Simulation summary

Calculations on the gas-phase reaction GeEt4 + NH3 → GeEt3(NH2) + C2H6 with ωB97M-V//PBE0-D3(BJ) (remark: not checked against measurements; the barrier from the reactants' complex may be much higher) yield a Δ‡H (one step, 298 K, from separated reactants) of 232.0 kJ mol⁻¹, a ΔG‡ (298 K, 1 bar), one step, relative to separated reactants of 275 kJ mol⁻¹, a ΔG‡ (500 K, 1 bar), one step, relative to separated reactants of 303 kJ mol⁻¹ and a ΔG‡ (700 K, 1 bar), one step, relative to separated reactants of 331 kJ mol⁻¹.

With B2GP-PLYP-D3(BJ)//ωB97X-D3(BJ), we obtain for the dipolar dissociation (DD) of an isolated AlCl(NiPr₂) molecule by electron impact to give AlCl⁻ and isomerized NiPr₂⁺ (remark: not checked against measurements) a thermochemical threshold Eth(0 K) of 6.86 eV.

With PBEsol ΔSCF on r2SCAN+rVV10 geometries, we obtain for a Cl atom (bonded to 3 Mo of the surface) of reacted BCl3 (split into BCl2 (on Mo and O) and Cl (on Mo)) on 0.5 ML O(3-fold hollow)/Mo(110)-(2×1) (coverage 0.89 per nm²) (remark: its lab check passed, but had no case like this; other products may be lower) a Cl 2p3/2 core-level binding energy relative to EF (calibrated against one experimental peak) of 199.03 eV.

With r²SCAN, we obtain for a Ga atom (bonded to 4 O at 1.83 to 1.89 Å) in amorphous InGaZnO4 (cooled at 3 K/ps) (defect-free, quenched sample 5) (remark: such values missed their lab check; a learned potential made the glass) a ⁷¹Ga quadrupole coupling C_Q (eQV_zz/h) of -15.8 MHz and a η (EFG) of 0.83.

With LDA on PBEsol geometries, we obtain for randomly placed Al atoms on Ir sites in Ir [Fm-3m] (12.0 per 100 lattice sites) a Fermi-level DOS per atom of 0.84 states/(eV atom).

With r2SCAN-D4//PBE0-D3(BJ), we obtain for the gas-phase reaction SnCl3(NEtMe) → SnHCl3 + MeN=CHMe (remark: not checked against measurements) a ΔH_298K for the reaction of 82.7 kJ mol⁻¹.

With PBEsol, we obtain for a TiO₂/SnO₂ superlattice (rutile phase, (100) stacking) (3 and 1 cation planes in turn, stress-free, space group P2, the ideal rutile cell's axes) (remark: the same calculation in r2SCAN+rVV10 missed its lab check; functionals disagree on whether it's polar; the cell is polar, so this may be a frozen ferroelectric's response; undoped rutile TiO2 comes out much too soft) a soft phonon frequency for polarization along a of 208 1/cm, a soft-mode frequency along the b axis of 194 1/cm, a wavenumber of the soft transverse optical phonon polarised along c of 104 1/cm, a Δε_soft/ε_ion along a of 0.46, a fraction of the b-axis ionic permittivity due to the soft mode of 0.78 and a soft-mode fraction of the ionic dielectric tensor component ε_ion,cc of 0.44.

Calculations on an O atom (bonded to 2 In and 2 Zn; 3.91 Å from the defect) at interstitial H (charge -1; as a hydroxyl; nearest metals Zn at 2.4 Å, Ga at 2.5 Å, In at 2.7 Å, In at 2.7 Å and In at 2.7 Å) in amorphous In-Ga-Zn-O (In:Ga:Zn = 2:1:3) with r²SCAN (remark: such values missed their lab check; a learned potential made the glass; metals trap two of the electrons, and in HSE06 such forms are almost never as stable as charge +1; includes a lasting rearrangement of the glass; the sign means little, as η is near 1) yield a ¹⁷O quadrupole coupling constant (C_Q) of -2.83 MHz and a η (EFG) of 0.91.

Calculations on isopropanol adsorbed on bare W(110) (1.13 nm² cell) with transition-state theory on rev-vdW-DF2//r2SCAN+rVV10 (remark: this method missed its lab check on desorption) yield an Arrhenius parameter Ea of molecular desorption at 250 °C of 0.94 eV, a log10 of the rate constant for non-dissociative desorption in s⁻¹ at 150 °C of 5.1, a log10 of the rate constant for non-dissociative desorption in s⁻¹ at 250 °C of 7.3, a log10 of the rate constant for non-dissociative desorption in s⁻¹ at 350 °C of 8.7 and a log10 of the rate constant for non-dissociative desorption in s⁻¹ at 450 °C of 9.7.

With HISS, we obtain for self-trapped holes (a peroxide at charge +2) in amorphous In-Ga-Zn oxide (In:Ga:Zn = 2:1:1) (on atoms within a few Å of an O site at the top of the valence band, originally bonded to Ga at 1.84 Å, Zn at 1.87 Å, Zn at 1.89 Å, Fermi level at the conduction band minimum, against the perfect film) (remark: a learned potential made the glass; not checked against measurements, and a related check on crystals missed; a single hole may be bound too weakly; one site in one model) a charged-state formation energy (q = +1) of 1.99 eV.

With ωB97M-V//ωB97X-D3(BJ), we obtain for the gas-phase dissociative electron attachment e⁻ + ZrF4(py) → ZrF3(py)⁻ (rearranged) + F (py: pyridine) (remark: not checked against measurements) a thermochemical threshold Eth(0 K) of 4.95 eV.

Calculations on randomly placed interstitial N atoms in RhAl (rhodium aluminide) [Pm3̄m] (6.1 per 100 lattice sites, atoms at rest, averaged over directions) with LDA + Kubo-Greenwood on PBEsol geometries (remark: not checked against measurements; a cell changed shape, which a film might not allow; not fully relaxed) yield a residual resistivity ρ0 of 174 μΩ-cm and a ratio of residual resistivity ρ0 to defect content of 28 μΩ cm per % of sites.

Calculations on substitutional Os on the Pt site in freestanding 1T-PtSe₂ monolayer with rev-vdW-DF2 (remark: such values missed their lab check) yield a transition level ε(-2/-1) measured from the VBM of 1.83 eV, a transition level ε(-2/-1) measured down from the CBM of -0.53 eV and a (-1/-2) transition level referenced to vacuum of -4.03 eV.

Calculations on RuO4 adsorbed on a full inhibitor layer of acetic acid (bound by AcOH → C2H3O2* + ½ H2; 6.7 per nm²) on clean Cu(111) (1.48 nm² cell) with transition-state theory on optB88-vdW//r2SCAN+rVV10 (remark: not checked against measurements; the adsorbed precursor is ionized, so this holds only at about one per cell; with estimated vibrations) yield an Arrhenius parameter Ea of molecular desorption at 250 °C of 0.73 eV, a log10 of the rate constant for non-dissociative desorption in s⁻¹ at 150 °C of 6.7, a log10 of the rate constant for non-dissociative desorption in s⁻¹ at 250 °C of 8.4 and a log10 of the rate constant for non-dissociative desorption in s⁻¹ at 350 °C of 9.5.

With transition-state theory with Eckart tunneling on CCSD(T)//ωB97X-D3(BJ), we obtain for the reaction of NbCl₅ with CH₃OH to form Nb(CH₃O)Cl₄ and HCl in the gas phase (remark: the same calculation in ωB97M-V missed its lab check on rates; its basis overbinds saddles with such heavy atoms, so the barrier is probably too low) a base-10 logarithm of the limiting high-pressure rate constant k∞ in cm³ molecule⁻¹ s⁻¹ at 100 °C of -13.6, a base-10 logarithm of the limiting high-pressure rate constant k∞ in cm³ molecule⁻¹ s⁻¹ at 200 °C of -13.6, a base-10 logarithm of the limiting high-pressure rate constant k∞ in cm³ molecule⁻¹ s⁻¹ at 300 °C of -13.6 and a base-10 logarithm of the limiting high-pressure rate constant k∞ in cm³ molecule⁻¹ s⁻¹ at 400 °C of -13.6.

Calculations on V_{Si}-Hᵢ in 4H-silicon carbide [P6₃mc] (4H polytype, charge -1, spin 1, on the hexagonal site of Si, about C3v symmetry, nucleus: Si with 4 C at 1.83 to 1.90 Å, 1.83 Å from the atom with the most spin, mean of 3 alike) with HSE06 (remark: the isotropic part lacks core polarization) yield a smallest-magnitude principal value of the ²⁹Si hyperfine tensor of 12.4 MHz, an intermediate-magnitude principal value of the ²⁹Si hyperfine tensor of 12.6 MHz and a silicon-29 hyperfine interaction along the principal axis of strongest coupling of 12.8 MHz.

Calculations on Al_4/m-HfO₂(1̄11) (clean surface) (lowest heaped or upright form) with r2SCAN+rVV10 yield a shortest Al-Al bond length in the cluster of 2.49 Å, a minimum distance to surface O atoms of 1.81 Å, a μ_spin(cluster), Hirshfeld of 0.1 μB and a cluster/support interaction energy with the isolated cluster kept at its adsorbed geometry (positive for attraction) of 4.92 eV.

With RPBE, we obtain for H trapped at a vacancy in Fe [Im-3m] (ferromagnetic, vacancies in equilibrium, under 1 bar of H2, if no compound forms) (remark: not checked against measurements) a log10 of the equilibrium concentration of dissolved H in atoms per host atom at 100 °C of -26.0, a log10 of the equilibrium concentration of dissolved H in atoms per host atom at 400 °C of -15.4 and a log10 of the equilibrium concentration of dissolved H in atoms per host atom at 800 °C of -10.5.

Calculations on a bilayer of WSSe (S-W-Se from the bottom) on MoSSe (S-Mo-Se from the bottom) in AbA CbC stacking (sites lettered from the bottom, anions in capitals, strained to a common lattice) with r2SCAN+rVV10 (remark: not checked against measurements) yield a relative energy with respect to AbA BaB stacking of 18.42 meV per unit cell, a d_int (distance between the layers' facing atomic planes) of 3.281 Å, a potential step (top vacuum minus bottom vacuum) of 1401.2 mV, an interlayer shear mode frequency in the rigid-layer approximation of 12.4 1/cm, a rigid-layer breathing mode frequency of 27.1 1/cm and a transferred electron density Δn (bottom layer → top layer) of 1.80 ×10¹² cm⁻².

With r2SCAN with HSE06 band edges, we obtain for the Bᵢ defect in MgO (magnesia) [Fm3̄m] (remark: a lower state may be missing; such peaks were too low in GaN) a luminescence band maximum for radiative capture of a hole by the defect with charge 0 of 3.15 eV.

Calculations on an O atom (bonded to 3 In; to 4 In without the defect; 2.80 Å from the defect) at an O vacancy (charge +2; the missing O was bonded to 4 In; nearest metals In at 2.2 Å, In at 2.5 Å, In at 2.6 Å, In at 2.6 Å and Zn at 2.9 Å) in amorphous In-Zn oxide (In:Zn = 1:3) with r²SCAN (remark: not checked against measurements; a learned potential made the glass; without the cell's charged background, about 0.2 eV higher per unit of positive charge; with the core hole its sign may differ) yield an initial-state oxygen 1s core-electron binding energy minus its mean value in the film without defects of 0.40 eV and an initial-state chemical shift of the O 1s XPS binding energy from the same atom's defect-free value of 0.37 eV.

With PBE0-D3(BJ)//ωB97X-D3(BJ), we obtain for the gas-phase dissociation SnMe2(SiH3) → SnMe2 + SiH3 (remark: not checked against measurements) a bond cleavage energy at 0 K of 1.70 eV.

With LAK ΔSCF on r2SCAN geometries, we obtain for an O atom (neighbours Zn at 1.95 Å (which has 4 O), Zn at 1.96 Å (5 O), In at 2.13 Å (5 O); 2.34 Å from the defect) at interstitial H (charge -1; as H on metal; nearest metals Zn at 1.7 Å, Zn at 1.8 Å, Zn at 2.2 Å, Zn at 2.7 Å and Zn at 2.9 Å) in amorphous In-Ga-Zn oxide (In:Ga:Zn = 1:1:4) (remark: not checked against measurements; a learned potential made the glass; usually not the lowest form at this charge; without the cell's charged background, about 0.2 eV higher per unit of positive charge) an O 1s XPS binding energy shift vs. the mean over O atoms in the defect-free film of -0.97 eV.

Calculations on dissociation of adsorbed CH₃O into CH₃* and O* on Si-terminated NbSi₂(101̄2) with harmonic transition-state theory on RPBE//rev-vdW-DF2 (remark: a structure isn't fully relaxed; the surface itself rearranges) yield a lg(k_fwd/s⁻¹) at 200 °C of -1.1, a lg(k_fwd/s⁻¹) at 300 °C of 1.5 and a lg(k_fwd/s⁻¹) at 400 °C of 3.3.